Calculated properties

* BaCsI₃ [Pnma]: WC E_f -2.11 eV atom⁻¹
* ZnSiN₂ [R3̄m], (112̄0) facet, 7.1 Å thick film: PBEsol electron affinity 4.36 eV
* NaCrSe2 [R-3m], Cd substituting for Na, 1 in 7: PBE (remark: doubtful: it includes the strain energy of another functional's geometry) substitution energy 1.80 eV
* PtAu, (110) film, about 12 Å thick ({100} on the underlying cubic axes), with Ag for the outermost Au: PBE (remark: doubtful) electronic density of states near the Fermi level (within about 0.2 eV) 0.774 states/eV per atom
* MgCdS2 [R3m], As substituting for S (next to 1 Cd and 3 Mg), 1 in 14: PET-OMat-S (machine-learned potential) substitution energy 2.82 eV
* Al₃Ga₃P₂As₄ [P3m1]: PBEsol a 3.959 angstrom, length of lattice vector c 19.39 angstrom
* rock-salt KCl, (110) facet, 11.3 Å thick film: PBE electron affinity 1.48 eV; vs lab value: KCl (Fm-3m): electron affinity 0.413 eV
* In3Ga5Se8, sheet: r²SCAN+D4 (remark: doubtful) ionisation energy 6.21 eV